Calculated properties

TM run on Sn2SiGe3 in P1, no. 1, germanium-site antimony (Sb_Ge) (site 3 of 6), substituted fraction x = 1/12 finished: calculated HOMO-LUMO energy gap ΔEHL = 0.000 eV
rVV10 run on La2GeS5 in Pbam, no. 55, neutral sulfur self-interstitial (S_i), simulation box of 32 atoms finished: calculated HOMO-LUMO energy gap ΔEHL = 0.171 eV
r²SCAN run on RbAuSe in Cmcm, no. 63, gold-site mercury (Hg_Au), substituted fraction x = 1/8 finished: calculated HOMO-LUMO energy gap ΔEHL = 0.516 eV
HSE run on MgGeSn2O6 in R3, no. 146, tin-site gallium (Ga_Sn) (site 2 of 2), substituted fraction x = 1/8 finished: calculated HOMO-LUMO energy gap ΔEHL = 1.316 eV, total magnetic moment per cell = 1 Bohr magnetons, maximum atom-resolved spin moment = 0.330 Bohr magnetons
HSE run on In8P3Sb5 in R3m, no. 160 finished: calculated HOMO-LUMO energy gap ΔEHL = 0.000 eV
DSH run on BaZnO2 in Pnma, no. 62, oxygen-site nitrogen (N_O) (3-fold site), substituted fraction x = 1/16 finished: calculated HOMO-LUMO energy gap ΔEHL = 3.462 eV, total magnetic moment per cell = 1 Bohr magnetons, maximum atom-resolved spin moment = 0.687 Bohr magnetons
GGA-PBEsol run on Ra2CdBi2 in Ibam, neutral Cd interstitial, 30-atom cell (remark: doubtful: it relaxed to a cell whose proportions differ from the given one's by over 8%) finished: calculated HOMO-LUMO energy gap ΔEHL = 0.000 eV
DD-RSH-CAM run on scheelite-type YVO4 in I41/a, Ag substituting for Y, 1 in 4 finished: calculated HOMO-LUMO energy gap ΔEHL = 2.797 eV, total magnetic moment per cell = 2 Bohr magnetons, maximum atom-resolved spin moment = 0.754 Bohr magnetons
GGA-PBEsol run on Cd3Hg3S2Te4 in Pm, no. 6, neutral copper interstitial (Cu_i), simulation box of 24 atoms finished: calculated HOMO-LUMO energy gap ΔEHL = 0.000 eV
r²SCAN run on V2WMoTe8 in P3m1, no. 156, neutral molybdenum vacancy (Vac_Mo), simulation box of 48 atoms finished: calculated HOMO-LUMO energy gap ΔEHL = 0.000 eV
LDA run on La5Y3S8 in R-3m, no. 166 finished: calculated HOMO-LUMO energy gap ΔEHL = 0.000 eV
CAM-B3LYP run on Ga2Al3N5 in R3m, no. 160, aluminum-site zinc (Zn_Al) (site 1 of 3), substituted fraction x = 1/21 finished: calculated HOMO-LUMO energy gap ΔEHL = 0.000 eV